Calculated properties

When an F atom (bonded to B, and to Hf of the surface) of intact adsorbed BF3 on hydroxylated monoclinic HfO2(001), with 7.6 bridging OH per nm² (coverage 0.95 per nm²) is calculated with HSE06 ΔSCF on r2SCAN+rVV10 geometries (remark: not checked against measurements), the F 1s binding energy minus that of F bonded to B in gaseous BF₃ is -3.52 eV.

When an F atom (bonded to Si of the surface) of reacted SiF4 (split into F3Si (on Ge) and F (on Si)) on bare Si0.5Ge0.5(100), with buckled dimers (p(2×2)) (coverage 0.82 per nm²) is calculated with PBEsol ΔSCF on r2SCAN+rVV10 geometries (remark: not checked against measurements; one random arrangement of the alloy; other products may be lower), the F 1s binding energy minus that of F bonded to Si in gaseous SiF₄ is -4.22 eV.

When an F atom (bonded to Si of the surface; one of 2 alike) of reacted WF6 (split into F4W (on N) and 2 × F (on Si)) on clean β-Si₃N₄(101̄0) slab (areal coverage of 0.76 per square nanometer) is calculated with PBEsol ΔSCF on r2SCAN+rVV10 geometries (remark: not checked against measurements; other products may be lower), the F 1s binding energy minus that of F bonded to W in gaseous WF₆ is -1.31 eV.

We ran HSE06 ΔSCF on r2SCAN+rVV10 geometries on an F atom (bonded to B, and to Zr of the surface; one of 2 alike) of intact adsorbed BF3 on pristine monoclinic ZrO₂(1̄11) (areal coverage of 0.75 per square nanometer) (remark: not checked against measurements) and found that its F 1s binding energy minus that of F bonded to B in gaseous BF₃ is -3.69 eV.